Calculated properties

| Crystal | Symmetry | Case | Functional | Energy of substitution [eV] |
|---|---|---|---|---|
| KAgGeF$_{6}$ | F-43m, No. 216 | In$_\text{Ge}$, 1-in-4 replacement | PET-OMat-S (machine-learned potential) | 1.12 |